Computed values

1. YZrTe (space group P4/nmm, no. 129): HSE06 DOS near E_F (about ±0.2 eV) 0.420 states/eV per atom
2. CaAlSnH (space group P3m1, no. 156): LDA harmonic mean of the directional hole effective masses 0.159 mₑ